{"compound": "silicon (100)-(2×1) with a single iodine on each dimer atom", "system": "etch step (*Si)2(*SiI)SiI + Br(g) → (*Si)2SiIBr + *SiI• (Br• breaking the Si-Si dimer bond), 1.18 nm² supercell", "method": "RPBE//r²SCAN+rVV10", "remark": "r2SCAN+rVV10 missed its lab check on barriers; includes the strain of a crowded layer; semilocal DFT tends to lower or remove radicals' barriers; without the halogen atom's spin-orbit coupling", "energy of the transition state relative to the isolated reactants [eV]": 1.03}
{"compound": "methyl-terminated OSG (SiCOH) with Me/Si = 1.0 (Si22C22O33H66 cell)", "system": "reaction Si-CH3 + H2S → Si-SH + CH4 of one molecule with one Si-CH3 bond, single site chosen for a low-energy product: bond length 1.85 Å, Si under attack with 2 O and 2 C neighbors, departing C with 3 H and 1 Si neighbors and angles to the bond of 111°, 111° and 112°", "method": "r²SCAN on r²SCAN+rVV10 geometries", "remark": "barely checked against measurements; the glass is a bond-switching model; probably about 0.2 eV too low, to judge by coupled cluster on molecules", "ΔE‡ (relative to the separated gas molecule and glass) [eV]": 2.29, "E_TS − E(lowest state of the molecule beside the bond) [eV]": 2.24}
{"compound": "bare wurtzite ZnO(10-10)", "system": "ligand transfer O* + BF3 → O-BF2* + F*, which hands F to a top Zn atom (originally bonded to 3 O), 1.34 nm² cell", "method": "rev-vdW-DF2//r²SCAN+rVV10", "remark": "not checked against measurements; a higher saddle may lie on the way; the saddle covers only a later part of the step", "energy of the transition state relative to the isolated reactants [eV]": -1.11}
{"compound": "densified vitreous SiO2", "system": "reaction Si-O + NH3 → Si-NH2 + H-O of one molecule with one Si-O bond, attack at the Si of one SiO4 unit, 1.63 Å bond picked for low final-state energy, leaving O shared by 2 Si with a bridging angle of 138°", "method": "PBE0-D3(BJ) on r²SCAN+rVV10 geometries", "remark": "barely checked against measurements; the glass is a bond-switching model; probably about 0.2 eV too low, to judge by coupled cluster on molecules", "ΔE‡ (relative to the separated gas molecule and glass) [eV]": 1.04}
{"compound": "non-crystalline Al3O3N", "system": "reaction Al-O + HBr → Al-Br + H-O of one molecule with one Al-O bond, attack at Al bearing 4 O and 1 N, one 1.84 Å bond chosen as representative, leaving O attached to 3 Al with its other bonds 95° and 122° from it", "method": "r²SCAN+rVV10", "remark": "barely checked against measurements; a learned potential made the glass; other bonds change too; probably about 0.2 eV too low, to judge by coupled cluster on molecules; the search is unsure in glasses with a metal; the attacked bond doesn't fully break", "ΔE‡ (relative to the separated gas molecule and glass) [eV]": 4.31, "E_TS − E(lowest state of the molecule beside the bond) [eV]": 0.44}
{"compound": "hydrogenated amorphous silicon carbonitride (SiCN:H) with 21% H (modelled as Si46N32C26H28)", "system": "reaction Si-N + HCl → Si-Cl + H-N of one molecule with one Si-N bond, lowest found in a search over such bonds", "method": "PBE0-D3(BJ) on r²SCAN+rVV10 geometries", "remark": "barely checked against measurements; the glass is a bond-switching model; this glass's gap and easiest reactions may be those of defects; probably about 0.2 eV too low, to judge by coupled cluster on molecules; the molecule may have easier ways to react; the attacked bond doesn't fully break", "ΔE‡ (relative to the separated gas molecule and glass) [eV]": -0.42}
{"compound": "non-crystalline Nb2O5", "system": "reaction Nb-O + H2S → Nb-SH + H-O of one molecule with one Nb-O bond, one site chosen for a low-lying TS, d(Nb–O) = 2.01 Å, ∠Nb–O–Nb = 151°, 5 O on the attacked Nb, 2 Nb on the leaving O", "method": "r²SCAN on r²SCAN+rVV10 geometries", "remark": "barely checked against measurements; a learned potential made the glass; other bonds change too; probably about 0.2 eV too low, to judge by coupled cluster on molecules; the search is unsure in glasses with a metal; the attacked bond doesn't fully break", "ΔE‡ (relative to the separated gas molecule and glass) [eV]": 0.52, "E_TS − E(lowest state of the molecule beside the bond) [eV]": 0.41}
{"compound": "non-crystalline La2Si2O7", "system": "reaction Si-O + H2 → Si-H + H-O of one molecule with one Si-O bond, for one 1.63 Å Si–O bond chosen for a low-energy transition state, attacked Si bonded to 4 O, leaving O bonded to 1 Si and 2 La at 99° and 124° to that bond", "method": "r²SCAN on r²SCAN+rVV10 geometries", "remark": "barely checked against measurements; a learned potential made the glass; other bonds change too; probably about 0.2 eV too low, to judge by coupled cluster on molecules; the search is unsure in glasses with a metal; the highest of 2 saddles; includes a lasting rearrangement of the glass; a higher saddle may lie on the way", "ΔE‡ (relative to the separated gas molecule and glass) [eV]": 1.74}
{"compound": "non-crystalline GeSe2", "system": "reaction Se-Se + CH3OH → Se-OCH3 + H-Se of one molecule with one Se-Se bond, at one 2.31 Å bond picked for a low product, with the attacked Se bonded to 1 Se and 1 Ge, and the leaving Se to 1 Se and 1 Ge at an angle of 108° to the bond", "method": "r²SCAN+rVV10", "remark": "barely checked against measurements; a learned potential made the glass; probably about 0.2 eV too low, to judge by coupled cluster on molecules; the highest of 2 saddles", "ΔE‡ (relative to the separated gas molecule and glass) [eV]": 1.98, "E_TS − E(lowest state of the molecule beside the bond) [eV]": 2.48}
{"compound": "amorphous Si52N56H16 (a model of Si-rich SiN:H at 13 at.% H concentration)", "system": "reaction Si-Si + NH3 → Si-NH2 + H-Si of one molecule with one Si-Si bond, one typical site, d(Si–Si) = 2.36 Å, attacked Si coordination 1 H + 2 N + 1 Si, leaving Si coordination 3 N + 1 Si, angles to the bond at the leaving atom 104°, 107°, 116°", "method": "r²SCAN on r²SCAN+rVV10 geometries", "remark": "barely checked against measurements; the glass is a bond-switching model; probably about 0.2 eV too low, to judge by coupled cluster on molecules", "ΔE‡ (relative to the separated gas molecule and glass) [eV]": 2.55, "E_TS − E(lowest state of the molecule beside the bond) [eV]": 1.30}
{"compound": "non-crystalline InGaZnO4", "system": "reaction Ga-O + CH3OH → Ga-OCH3 + H-O of one molecule with one Ga-O bond, lowest of all such bonds tested", "method": "rev-vdW-DF2 on r²SCAN+rVV10 geometries", "remark": "barely checked against measurements; a learned potential made the glass; probably about 0.2 eV too low, to judge by coupled cluster on molecules; the search is unsure in glasses with a metal; the molecule may have easier ways to react", "ΔE‡ (relative to the separated gas molecule and glass) [eV]": 0.93}
{"compound": "non-crystalline GeSe", "system": "reaction Ge-Se + CH3OH → Ge-OCH3 + H-Se of one molecule with one Ge-Se bond, at one 2.58 Å bond picked as typical, with the attacked Ge bonded to 2 Se and 1 Ge, and the leaving Se to 3 Ge at angles of 92° and 93° to the bond", "method": "r²SCAN+rVV10", "remark": "barely checked against measurements; a learned potential made the glass; other bonds change too; probably about 0.2 eV too low, to judge by coupled cluster on molecules; includes a lasting rearrangement of the glass", "ΔE‡ (relative to the separated gas molecule and glass) [eV]": 1.94}